## Ga₅N₄Sb (I4̄m2, No. 119)
GFN1-xTB (tight binding) results
lowest optical phonon at the zone centre (negative if imaginary): 18.78 cm⁻¹

## TiPtAuAg (I-4m2)
EAM (force field) results
lowest optical phonon at the zone centre (negative if imaginary): 97.10 cm⁻¹

## La₃In₂Ga (P3̄m1, No. 164), ε_[112̄0] = +1.5%, uniaxial
r2SCAN results
lowest optical phonon at the zone centre (negative if imaginary): 58.71 cm⁻¹

## beta-Ga₂O₃, +2% biaxial strain parallel to (001)
r2SCAN results
lowest optical phonon at the zone centre (negative if imaginary): 111.1 cm⁻¹
mean electronic relative permittivity: 3.822
long-wavelength refractive index (mean over directions): 1.955
measured: unstrained Ga2O3 (C2/m): refractive index = 1.92 (at 589 nm); unstrained Ga2O3 (β, C2/m): electronic permittivity = 3.6